Calculated properties

Ca1 F5 Fe1 in P2_1/c was studied in r2SCAN+U (on a learned potential's structures, which DFT didn't relax again where its forces were small, with any size correction from that potential's own relaxations), where its migration barrier for F by vacancies along the easiest path equals 0.749 eV.